Relaxed structures from a DFT study of these cases:
- H2 adsorbed on a full inhibitor layer of 1-hexyne (bound by BuCCH → C6H9* + ½ H2; 5.6 per nm²) on bare TiN(100)
- the reaction C6H9* + H2 → BuCCH + H* at a full inhibitor layer of 1-hexyne (bound by BuCCH → C6H9* + ½ H2; 5.6 per nm²) on bare TiN(100)

They can include metastable forms and reference structures, such as a clean host or a free molecule. Learned potentials proposed many of the starting structures, and made any amorphous part.

A slab (C54H82N80Ti80), relaxed in r2SCAN+rVV10 with the first 80 atoms held:
296
Lattice="13.3585 0 0 0 13.3585 0 0 0 30" pbc="T T F"
N 0 0 6
N 6.679 0 6
Ti 4.676 0.668 6
Ti 11.355 0.668 6
N 2.672 1.336 6
N 9.351 1.336 6
Ti 0.668 2.004 6
Ti 7.347 2.004 6
N 5.343 2.672 6
N 12.023 2.672 6
Ti 3.34 3.34 6
Ti 10.019 3.34 6
N 1.336 4.008 6
N 8.015 4.008 6
Ti 6.011 4.676 6
Ti 12.691 4.676 6
N 4.008 5.343 6
N 10.687 5.343 6
Ti 2.004 6.011 6
Ti 8.683 6.011 6
N 0 6.679 6
N 6.679 6.679 6
Ti 4.676 7.347 6
Ti 11.355 7.347 6
N 2.672 8.015 6
N 9.351 8.015 6
Ti 0.668 8.683 6
Ti 7.347 8.683 6
N 5.343 9.351 6
N 12.023 9.351 6
Ti 3.34 10.019 6
Ti 10.019 10.019 6
N 1.336 10.687 6
N 8.015 10.687 6
Ti 6.011 11.355 6
Ti 12.691 11.355 6
N 4.008 12.023 6
N 10.687 12.023 6
Ti 2.004 12.691 6
Ti 8.683 12.691 6
Ti 0 0 8.112
Ti 6.679 0 8.112
N 4.676 0.668 8.112
N 11.355 0.668 8.112
Ti 2.672 1.336 8.112
Ti 9.351 1.336 8.112
N 0.668 2.004 8.112
N 7.347 2.004 8.112
Ti 5.343 2.672 8.112
Ti 12.023 2.672 8.112
N 3.34 3.34 8.112
N 10.019 3.34 8.112
Ti 1.336 4.008 8.112
Ti 8.015 4.008 8.112
N 6.011 4.676 8.112
N 12.691 4.676 8.112
Ti 4.008 5.343 8.112
Ti 10.687 5.343 8.112
N 2.004 6.011 8.112
N 8.683 6.011 8.112
Ti 0 6.679 8.112
Ti 6.679 6.679 8.112
N 4.676 7.347 8.112
N 11.355 7.347 8.112
Ti 2.672 8.015 8.112
Ti 9.351 8.015 8.112
N 0.668 8.683 8.112
N 7.347 8.683 8.112
Ti 5.343 9.351 8.112
Ti 12.023 9.351 8.112
N 3.34 10.019 8.112
N 10.019 10.019 8.112
Ti 1.336 10.687 8.112
Ti 8.015 10.687 8.112
N 6.011 11.355 8.112
N 12.691 11.355 8.112
Ti 4.008 12.023 8.112
Ti 10.687 12.023 8.112
N 2.004 12.691 8.112
N 8.683 12.691 8.112
N 6.682 0.003 10.246
Ti 4.682 0.677 10.228
Ti 11.359 0.677 10.24
N 2.67 1.332 10.25
Ti 0.67 2.004 10.236
Ti 7.345 2.006 10.233
Ti 3.33 3.335 10.233
Ti 10.014 3.338 10.233
N 1.334 4.016 10.249
N 8.01 4.008 10.246
Ti 12.675 4.638 10.227
Ti 6.002 4.686 10.239
N 10.686 5.35 10.249
Ti 2.04 6.024 10.242
Ti 8.676 6.001 10.228
Ti 4.661 7.355 10.241
Ti 11.328 7.387 10.219
N 9.346 8.016 10.245
Ti 0.657 8.715 10.221
Ti 7.358 8.684 10.228
N 5.354 9.35 10.247
N 12.02 9.354 10.231
Ti 3.354 10.004 10.232
Ti 10.038 10.021 10.228
Ti 12.669 11.335 10.234
Ti 6.013 11.363 10.227
N 4.009 12.026 10.248
Ti 2.001 12.688 10.235
Ti 8.689 12.695 10.233
N 9.35 1.338 10.252
N 5.342 2.68 10.253
N 12.021 2.666 10.25
N 4.008 5.346 10.258
N 6.674 6.685 10.255
N 13.356 6.674 10.25
N 2.664 8.022 10.276
N 1.338 10.691 10.268
N 8.021 10.691 10.252
N 10.688 12.026 10.252
N 13.357 13.351 10.257
Ti 10.674 5.347 12.249
Ti 13.355 6.68 12.228
N 0.625 8.653 12.224
N 4.689 0.679 12.303
N 11.353 0.666 12.316
Ti 9.348 1.345 12.26
N 0.677 2.005 12.328
N 7.336 1.997 12.313
Ti 5.339 2.685 12.26
N 3.321 3.319 12.304
N 10.022 3.346 12.315
Ti 1.335 4.006 12.253
N 6.021 4.686 12.316
N 8.666 5.996 12.301
Ti 6.675 6.689 12.268
N 4.652 7.341 12.318
N 11.358 7.335 12.289
N 7.381 8.691 12.284
N 3.414 10.045 12.258
N 10.012 10.013 12.332
Ti 8.015 10.699 12.252
N 6.013 11.348 12.311
Ti 4.015 12.033 12.252
N 1.991 12.657 12.31
N 8.684 12.701 12.313
Ti 0.006 13.357 12.26
N 12.685 4.69 12.358
N 1.985 6.027 12.385
Ti 2.657 8.065 12.377
Ti 1.342 10.661 12.447
N 12.707 11.351 12.36
Ti 6.677 0.017 12.513
Ti 2.672 1.34 12.495
Ti 12.019 2.69 12.514
Ti 8.004 4.025 12.513
Ti 3.988 5.374 12.504
Ti 9.346 8.023 12.497
Ti 12.017 9.344 12.455
Ti 5.363 9.364 12.486
Ti 10.683 12.043 12.515
H 12.241 9.092 14.146
C 1.856 9.68 14.274
C 2.758 0.906 14.514
C 4.082 4.976 14.528
C 9.454 7.643 14.515
C 5.654 8.911 14.489
C 12.028 2.528 14.567
C 8.035 3.77 14.553
C 10.628 11.998 14.563
C 6.678 13.101 14.552
C 2.247 8.78 15.027
C 6.009 8.157 15.395
C 2.881 0.14 15.467
C 4.183 4.254 15.517
C 9.766 6.947 15.477
C 8.124 3.122 15.593
C 6.762 12.435 15.582
C 12.091 2.083 15.709
C 10.646 11.676 15.746
H 3.322 7.153 15.824
H 7.009 6.458 16.068
C 2.593 7.909 16.141
H 10.477 5.129 16.178
H 3.544 11.69 16.263
H 4.861 2.482 16.361
H 8.883 1.444 16.541
C 6.368 7.254 16.47
H 1.697 7.355 16.453
H 7.52 10.733 16.481
C 10.142 6.095 16.582
C 3.019 12.597 16.593
C 4.3 3.376 16.664
C 8.245 2.305 16.783
H 5.459 6.75 16.82
C 6.895 11.593 16.753
H 12.027 0.396 16.901
H 0.998 1.448 16.94
H 3.302 3.013 16.94
H 12.133 6.86 16.919
H 12.312 9.766 16.864
H 2.022 12.258 16.91
C 12.209 1.474 17.018
H 7.263 1.881 17.028
H 4.108 9.136 17.046
H 5.915 11.167 17.008
C 10.748 11.231 17.118
H 9.25 5.861 17.176
H 12.899 11.382 17.192
H 8.06 8.277 17.317
C 3.145 8.703 17.336
H 9.983 10.466 17.31
H 4.761 0.142 17.47
C 11.226 6.666 17.502
H 2.474 9.54 17.549
C 12.126 10.657 17.472
H 5.974 4.364 17.588
C 0.224 1.685 17.677
H 11.415 1.848 17.676
H 9.809 3.423 17.749
C 7.075 7.931 17.651
H 8.463 12.717 17.696
H 10.527 12.062 17.803
C 3.751 13.22 17.786
H 0.341 2.747 17.925
C 4.973 4.026 17.876
H 10.898 7.636 17.893
H 6.514 8.823 17.947
C 8.817 3.039 18
C 7.495 12.293 17.977
H 3.248 0.791 18.066
H 8.197 3.915 18.221
H 11.823 4.739 18.232
H 4.411 4.921 18.161
H 3.956 6.99 18.346
H 6.864 13.14 18.262
H 7.669 6.056 18.518
C 11.523 5.709 18.649
C 3.302 7.837 18.578
H 0.361 13.13 18.649
H 4.353 11.372 18.703
H 5.634 2.194 18.783
C 7.214 6.998 18.846
H 2.331 7.402 18.842
H 0.468 8.902 18.788
H 8.23 10.468 18.836
C 0.411 0.831 18.928
H 9.485 1.253 18.987
C 12.22 10.34 18.958
C 3.805 12.279 18.98
C 5.058 3.082 19.067
H 0.186 6.367 19.066
H 1.005 10.542 19.142
C 8.901 2.149 19.231
H 10.596 5.527 19.207
H 6.217 6.731 19.215
H 11.44 9.615 19.224
C 7.66 11.346 19.158
H 2.786 11.949 19.218
H 1.421 0.995 19.319
H 4.053 2.721 19.312
C 0.227 9.804 19.354
H 7.899 1.788 19.489
H 4.842 9.019 19.549
H 6.675 10.97 19.46
H 11.997 11.247 19.535
C 12.6 6.215 19.596
H 9.044 7.858 19.631
H 11.741 0.864 19.726
C 3.858 8.598 19.774
C 12.759 1.112 20.033
H 12.315 7.171 20.041
C 8.04 7.595 19.977
H 5.442 13.268 20.01
H 6.68 4.114 20.069
H 3.201 9.427 20.05
H 9.357 12.329 20.083
H 10.531 3.2 20.196
C 4.43 12.91 20.216
H 12.771 2.17 20.311
C 5.68 3.735 20.293
C 9.52 2.858 20.427
H 12.784 5.51 20.409
H 7.576 8.506 20.364
H 0.28 9.558 20.417
C 8.353 11.99 20.35
H 3.844 0.409 20.555
H 5.078 4.583 20.631
H 3.967 7.951 20.646
H 8.932 3.735 20.709
H 7.798 12.861 20.71
H 8.146 6.895 20.809
H 12.98 0.53 20.93
H 4.491 12.198 21.042
H 5.767 3.032 21.124
H 8.451 11.289 21.181
H 9.58 2.201 21.297

A slab (C54H82N80Ti80), relaxed in r2SCAN+rVV10 with the first 80 atoms held:
296
Lattice="13.3585 0 0 0 13.3585 0 0 0 30" pbc="T T F"
N 0 0 6
N 6.679 0 6
Ti 4.676 0.668 6
Ti 11.355 0.668 6
N 2.672 1.336 6
N 9.351 1.336 6
Ti 0.668 2.004 6
Ti 7.347 2.004 6
N 5.343 2.672 6
N 12.023 2.672 6
Ti 3.34 3.34 6
Ti 10.019 3.34 6
N 1.336 4.008 6
N 8.015 4.008 6
Ti 6.011 4.676 6
Ti 12.691 4.676 6
N 4.008 5.343 6
N 10.687 5.343 6
Ti 2.004 6.011 6
Ti 8.683 6.011 6
N 0 6.679 6
N 6.679 6.679 6
Ti 4.676 7.347 6
Ti 11.355 7.347 6
N 2.672 8.015 6
N 9.351 8.015 6
Ti 0.668 8.683 6
Ti 7.347 8.683 6
N 5.343 9.351 6
N 12.023 9.351 6
Ti 3.34 10.019 6
Ti 10.019 10.019 6
N 1.336 10.687 6
N 8.015 10.687 6
Ti 6.011 11.355 6
Ti 12.691 11.355 6
N 4.008 12.023 6
N 10.687 12.023 6
Ti 2.004 12.691 6
Ti 8.683 12.691 6
Ti 0 0 8.112
Ti 6.679 0 8.112
N 4.676 0.668 8.112
N 11.355 0.668 8.112
Ti 2.672 1.336 8.112
Ti 9.351 1.336 8.112
N 0.668 2.004 8.112
N 7.347 2.004 8.112
Ti 5.343 2.672 8.112
Ti 12.023 2.672 8.112
N 3.34 3.34 8.112
N 10.019 3.34 8.112
Ti 1.336 4.008 8.112
Ti 8.015 4.008 8.112
N 6.011 4.676 8.112
N 12.691 4.676 8.112
Ti 4.008 5.343 8.112
Ti 10.687 5.343 8.112
N 2.004 6.011 8.112
N 8.683 6.011 8.112
Ti 0 6.679 8.112
Ti 6.679 6.679 8.112
N 4.676 7.347 8.112
N 11.355 7.347 8.112
Ti 2.672 8.015 8.112
Ti 9.351 8.015 8.112
N 0.668 8.683 8.112
N 7.347 8.683 8.112
Ti 5.343 9.351 8.112
Ti 12.023 9.351 8.112
N 3.34 10.019 8.112
N 10.019 10.019 8.112
Ti 1.336 10.687 8.112
Ti 8.015 10.687 8.112
N 6.011 11.355 8.112
N 12.691 11.355 8.112
Ti 4.008 12.023 8.112
Ti 10.687 12.023 8.112
N 2.004 12.691 8.112
N 8.683 12.691 8.112
N 6.68 0.002 10.247
Ti 4.678 0.672 10.231
Ti 11.355 0.671 10.234
Ti 0.667 2.006 10.235
Ti 7.346 2.005 10.233
Ti 3.336 3.339 10.234
Ti 10.02 3.344 10.236
N 8.014 4.01 10.248
Ti 6.01 4.681 10.235
Ti 12.69 4.674 10.235
N 4.005 5.344 10.249
Ti 2.005 6.014 10.235
Ti 8.681 6.013 10.233
N 0 6.677 10.227
Ti 4.668 7.348 10.234
Ti 11.353 7.347 10.23
N 9.351 8.016 10.245
Ti 0.666 8.681 10.227
Ti 7.35 8.685 10.23
N 5.346 9.351 10.248
N 12.021 9.352 10.25
Ti 3.344 10.02 10.23
Ti 10.018 10.02 10.231
N 8.015 10.691 10.25
Ti 6.011 11.358 10.231
Ti 12.688 11.357 10.233
N 10.688 12.023 10.248
Ti 2.002 12.691 10.231
Ti 8.686 12.694 10.233
N -0.001 0.002 10.252
N 2.671 1.336 10.25
N 9.351 1.34 10.252
N 5.343 2.676 10.251
N 12.023 2.673 10.251
N 1.335 4.009 10.252
N 10.686 5.345 10.252
N 6.676 6.684 10.252
N 2.669 8.019 10.255
N 1.336 10.687 10.252
N 4.008 12.026 10.25
Ti 0.001 0.002 12.257
N 4.688 0.675 12.305
N 11.349 0.659 12.312
Ti 9.349 1.341 12.258
N 0.675 2.007 12.33
N 7.34 1.996 12.313
Ti 5.342 2.679 12.257
N 3.33 3.325 12.313
N 10.019 3.348 12.318
Ti 1.338 4.007 12.259
N 6.012 4.686 12.315
Ti 10.683 5.353 12.258
N 2.002 6.017 12.335
N 8.674 6.01 12.319
Ti 6.673 6.691 12.26
N 4.66 7.338 12.309
N 11.365 7.348 12.313
Ti 2.662 8.033 12.273
N 0.65 8.671 12.279
N 7.368 8.688 12.298
Ti 12.021 9.348 12.254
N 3.37 10.025 12.297
N 10.013 10.012 12.313
Ti 8.016 10.693 12.255
N 6.005 11.346 12.312
N 12.704 11.353 12.338
Ti 4.008 12.029 12.256
N 1.992 12.669 12.307
N 8.688 12.697 12.316
N 12.688 4.68 12.351
Ti 0.004 6.68 12.449
Ti 6.676 0.016 12.511
Ti 2.673 1.345 12.507
Ti 12.018 2.683 12.511
Ti 8.01 4.028 12.508
Ti 4.003 5.364 12.515
Ti 9.345 8.027 12.511
Ti 5.341 9.367 12.5
Ti 1.332 10.692 12.495
Ti 10.688 12.033 12.507
H 0.07 6.759 14.18
C 2.768 0.984 14.531
C 7.972 3.834 14.546
C 5.54 9.015 14.52
C 1.573 10.164 14.486
C 11.963 2.486 14.554
C 4 5.102 14.553
C 9.491 7.827 14.556
C 10.681 11.859 14.554
C 6.681 13.131 14.552
C 1.885 9.376 15.379
C 2.912 0.263 15.515
C 5.881 8.289 15.453
C 7.959 3.249 15.625
C 4.002 4.461 15.601
C 9.838 7.346 15.632
C 6.749 12.51 15.61
C 11.904 2.069 15.706
C 10.659 11.459 15.713
H 11.617 5.315 15.795
H 2.857 7.647 16.032
H 6.932 6.629 16.137
H 12.4 6.811 16.235
C 2.237 8.456 16.444
H 3.681 11.888 16.359
H 4.469 2.677 16.539
C 6.257 7.402 16.533
C 11.704 6.051 16.602
H 7.434 10.808 16.561
H 13.004 13.103 16.573
H 8.455 1.532 16.662
C 3.07 12.749 16.66
C 4.028 3.648 16.8
H 0.247 4.052 16.759
C 10.329 6.7 16.834
H 1.321 7.975 16.813
H 12.021 9.306 16.804
C 6.864 11.712 16.813
C 7.995 2.508 16.866
H 5.362 6.865 16.868
H 2.091 12.329 16.926
H 0.658 1.099 17.041
C 11.903 1.521 17.046
H 2.999 3.429 17.112
C 10.645 10.945 17.066
H 5.87 11.353 17.11
H 10.964 0.974 17.213
H 6.971 2.287 17.196
H 9.612 5.933 17.151
H 3.92 9.531 17.241
H 9.775 10.283 17.182
C 13.087 0.571 17.285
H 1.007 5.547 17.289
H 12.79 10.8 17.301
H 7.889 8.511 17.388
C 11.908 10.172 17.466
H 4.697 0.429 17.604
H 9.765 3.464 17.613
H 5.817 4.513 17.637
C 0.29 4.774 17.579
C 2.975 9.12 17.613
H 10.396 7.424 17.658
C 6.928 8.102 17.72
H 8.519 12.778 17.677
H 11.923 2.338 17.778
C 12.271 5.374 17.841
H 10.497 11.769 17.777
C 3.697 0.074 17.879
C 8.765 3.218 17.983
C 4.8 4.274 17.967
H 6.316 8.954 18.034
H 2.384 9.969 17.973
C 7.532 12.424 17.994
H 3.112 0.964 18.136
H 8.274 4.173 18.208
H 11.58 4.59 18.173
H 4.328 5.224 18.239
H 6.958 13.319 18.259
H 3.89 7.346 18.396
H 0.682 4.265 18.465
H 7.696 6.28 18.552
C 13.139 0.044 18.716
H 12.324 6.094 18.667
H 13.284 8.135 18.736
C 3.239 8.149 18.756
H 4.349 11.608 18.807
H 0.491 12.57 18.761
H 5.331 2.419 18.913
C 7.133 7.156 18.894
C 11.836 9.732 18.922
H 8.191 10.598 18.91
H 9.359 1.432 19.015
H 2.299 7.668 19.049
H 12.163 12.977 18.983
H 10.955 9.094 19.062
C 3.783 12.505 19.082
C 8.866 2.382 19.249
C 4.846 3.363 19.185
H 6.159 6.779 19.224
C 7.672 11.515 19.207
H 0.601 9.649 19.332
H 2.776 12.153 19.338
C 13.084 8.996 19.379
H 1.16 1.516 19.506
H 3.822 3.099 19.477
H 6.674 11.201 19.539
H 7.858 2.12 19.594
H 11.672 10.611 19.557
C 0.179 1.096 19.745
H 4.813 9.305 19.707
H 12.826 1.924 19.777
H 8.842 8.165 19.769
H 10.638 3.345 20.042
C 3.87 8.818 19.97
H 5.429 0.152 20.076
H 6.596 4.263 20.096
C 7.854 7.804 20.067
H 9.427 12.458 20.059
C 4.417 13.161 20.3
C 9.623 3.095 20.36
C 5.572 3.992 20.366
H 12.992 8.633 20.405
H 7.292 8.66 20.449
H 3.209 9.586 20.381
C 8.417 12.168 20.361
H 3.836 0.668 20.627
H 9.128 4.03 20.635
H 5.068 4.905 20.695
H 7.906 13.072 20.703
H 0.231 0.673 20.75
H 4.08 8.097 20.763
H 7.991 7.1 20.89
H 4.486 12.466 21.139
H 5.619 3.311 21.218
H 8.507 11.491 21.213
H 9.697 2.479 21.259
